First-principles data

wurtzite GaN in P63mc, F on N's site next to Ge on Ga's site, charge +1, Cs symmetry / RPBE at r²SCAN's lattice / mean separation of the defect's fluorine atom from 3 neighbouring gallium atoms: 2.045 Å